Calculated properties

Formula	Space group	Theory	Result
Ca2Au3Ge	Pmm2, No. 25	r2SCAN	EFG Vzz (Ge) 12.4 ×10²¹ V/m²; ηQ(Ge) 0.26; Ge quadrupolar coupling magnitude 58.6 MHz; maximum germanium nuclear quadrupole resonance (NQR) frequency 9.70 MHz
BaLaAl2Ge	Cmcm	r2SCAN	EFG Vzz (Ba) -2.24 ×10²¹ V/m²; ηQ(Ba) 0.41; Ba quadrupolar coupling magnitude 12.8 MHz; maximum barium nuclear quadrupole resonance (NQR) frequency 6.58 MHz; EFG Vzz (La) -3.63 ×10²¹ V/m²; ηQ(La) 0.16